Simulation summary

glassy CaMgSi2O6, reaction Si-O + HF → Si-F + H-O of one molecule with one Si-O bond, local environment of one typical 1.65 Å bond before the molecule approaches: 4 O around the attacked Si, 2 Si around the departing O, with a 121° bond angle at the latter; r2SCAN+rVV10 (remark: a learned potential made the glass); attacked-Si Bader charge: 3.23 e; partial charge (Bader) on the leaving O: -1.66 e
bilayer In2S3 in the α-In2Se3 structure, fourfold sides facing inward, on the sliding path from AcBbA BcCaB to AcBbA CaAbC stacking, compressive normal stress of 1 GPa across the layers, letters run bottom to top, capital letters denote anions; r2SCAN+rVV10 (remark: not checked against measurements; a layer's own planes slip at some shifts, so it may keep its form only by symmetry); lattice constant a (taken from the isolated layer and kept fixed): 3.868 Å; change in the vacuum-to-vacuum electric potential difference, top minus bottom: -47.4 mV; switchable out-of-plane polarization P_2D (half the absolute change in dipole per area): 0.210 pC/m; peak interlayer shear stress τ_max: 548 MPa
Al2O3 on In3GaZn2O8 (both amorphous), O atom (bonded to 2 Al at 1.79 to 1.80 Å and 1 Ga at 1.90 Å; 1.3 Å into the amorphous Al2O3 from the interface) in a stack; PBEsol ΔSCF on HSE06 geometries (remark: atoms' shifts narrowly missed their lab check; one small model of the interface); ΔBE(O 1s) vs. the amorphous Al2O3 interior mean: 0.33 eV; ΔE_B(O 1s, initial state) relative to the amorphous Al2O3 interior mean: 0.63 eV; core-hole screening contribution to the O 1s shift with respect to the average line in the interior of the amorphous Al2O3: -0.30 eV
baddeleyite (ZrO2), substitutional Al on the Zr site adjacent to substitutional Sr on the Zr site, charge -3, atom: O with 1 Al at 1.81 Å, 1 Zr at 2.02 Å and 1 Sr at 2.39 Å, 1.8 Å from the defect; PBEsol ΔSCF on r2SCAN geometries (remark: such values missed their lab check); O 1s XPS chemical shift vs. the equivalent site in the defect-free crystal: -1.22 eV; O 1s core-level binding energy shift relative to the average over O sites in the perfect crystal: -1.44 eV
amorphous indium-zinc oxide (2:1 In:Zn), In atom (bonded to 6 O at 2.13 to 2.26 Å), quenched sample no. 3, free of defects; LAK on r2SCAN geometries (remark: such values missed their lab check, which had only other elements; a learned potential made the glass; the sign means little, as η is near 1); ¹¹⁵In quadrupolar coupling constant C_Q: -89 MHz
c-In2O3, substitutional Mg on the In site adjacent to substitutional Zr on the In site, charge +1, spin 1/2, on the In site with 6 O at a mean 2.18 Å and the In site with 6 O at a mean 2.19 Å, about C1 symmetry, nucleus: In with 5 O at 2.09 to 2.19 Å, 2.58 Å from the atom with the most spin; DFT-HSE06 (remark: the isotropic part lacks core polarization); ¹¹⁵In isotropic hyperfine constant: -216 MHz; axial hyperfine parameter b for indium-115 (with A∥ = a + 2b): 1.68 MHz
corundum (Al2O3), substitutional Y on the Al site adjacent to a native O interstitial, charge +1, spin 1/2, about C1 symmetry, nucleus: O with 1 O at 1.32 Å, 2 Al at 1.90 to 2.09 Å and 1 Y at 2.44 Å, 1.32 Å from the atom with the most spin; r2SCAN on HSE06 geometries (remark: in a test radical the isotropic part was over 25% off the all-electron value); ¹⁷O hyperfine coupling (A_xx + A_yy + A_zz)/3: -34.6 MHz; electron–nuclear dipolar coupling constant T for ¹⁷O (A∥ = A_iso + 2T): -50.1 MHz
HfZrO4 in Pc, substitutional Mg on the Hf site adjacent to a H interstitial, μ_tot(q = 0) = 1 μB, μ_tot(q = -1) = 0 μB, q = 0 in a metastable atomic configuration; HISS + one-dimensional multiphonon theory with HSE06 coupling (remark: one charge is never the lowest (negative U); the carrier changes its orbital on the way; the host also self-traps holes; from an extrapolated curve; near or past the s-wave limit, so it only shows fast capture; such values missed their lab check badly, and real capture can be far faster); σ_p(T = 300 K) for direct multiphonon capture of a hole at a defect of charge -1: 1.3e-13 cm²
gaseous Rh(O2CH)3, name: tris(formato)rhodium; binary-encounter-Bethe (BEB) theory on G0W0 levels//ωB97X-D3(BJ) (remark: not checked against measurements); total ionization cross section at an incident electron energy of 100 eV: 20.8 Å²; total ionization cross section at an incident electron energy of 200 eV: 17.9 Å²; total ionization cross section at an incident electron energy of 500 eV: 11.2 Å²; total ionization cross section at an incident electron energy of 1000 eV: 6.98 Å²
one Hf atom on free-standing monolayer 1H-MoSe2 with O in place of one Se of the upper face; HSE06+rVV10 on r2SCAN+rVV10 geometries (remark: the same calculation in r2SCAN+rVV10 missed its lab check; at its deepest site the atom has taken the place of one Mo, which it pushed off; a lower state that displaces an atom of the sheet isn't counted); depth of the deepest binding site below the free-atom energy (positive if bound): 4.52 eV; ΔE at the most stable site, relative to an adatom on the defect-free sheet: -2.31 eV
amorphous indium-zinc oxide (5:1 In:Zn), O atom (bonded to 4 In; to 3 In without the defect; 3.62 Å from the defect) at interstitial H (charge -1; as H on metal; nearest metals In at 1.7 Å, In at 2.5 Å, In at 3.1 Å, In at 3.3 Å and In at 3.4 Å); HSE06 on r2SCAN geometries (remark: such values missed their lab check; a learned potential made the glass; usually not the lowest form at this charge; includes a lasting rearrangement of the glass; the sign means little, as η is near 1); electric quadrupole coupling constant C_Q of the O-17 nucleus: 3.84 MHz
reaction Rh(EtCp)* → Rh* + (EtCp)* on Rh(211); harmonic transition-state theory on rev-vdW-DF2 (remark: this method missed its lab check on barriers; an adsorbate's ring lies on the surface, and has nearly left its metal; an earlier saddle may be higher); log10 of the forward rate constant in s⁻¹ at 200 °C: 6.5; log10 of the forward rate constant in s⁻¹ at 300 °C: 7.6; log10 of the forward rate constant in s⁻¹ at 400 °C: 8.4
cubic Al in Fm-3m, F randomly substituted for Al, c = 5.8/100 per lattice site; r2SCAN on PBEsol geometries (remark: many defects may have changed form on relaxing); N(E_F): 0.35 states/(eV atom)
metal-insulator-metal stack (amorphous SiO2, TiN(001) electrodes, O excess of 1.7 atoms/nm²), O atom (bonded to 1 Si at 1.62 Å, 1 Al at 1.82 Å and 1 Ti at 2.23 Å; bonded to the added Al; 2.2 Å into the amorphous SiO2 from the electrode's outer plane) at Al on N's site (2.0 Å into the amorphous SiO2 from the electrode's outer plane) in a stack; LAK ΔSCF on r2SCAN geometries (remark: atoms' shifts narrowly missed their lab check; one small model of the interface; atoms move off their sites); O 1s core-level shift relative to the same atom in the defect-free structure: 1.10 eV
amorphous In-Ga-Zn oxide (In:Ga:Zn = 2:1:3), Zn atom (bonded to 4 O; 3.57 Å from the defect) at an O vacancy (charge +2; the missing O was bonded to 2 In and 2 Zn; nearest metals Zn at 2.1 Å, In at 2.3 Å, In at 2.3 Å, Zn at 2.4 Å and Zn at 3.5 Å); HSE06 on r2SCAN geometries (remark: such values missed their lab check; a learned potential made the glass); C_Q(⁶⁷Zn): 11.2 MHz
reaction Ni(Me-amd)* → Ni(CH3NC(CH3)NCH2)* + H* on Al-terminated NiAl(100), Me-amd: N,N'-dimethylacetamidinate; rev-vdW-DF2 (remark: this method missed its lab check; the barrier may be too low, as DFT didn't follow the whole path); forward activation barrier from the adsorbed reactant: 0.59 eV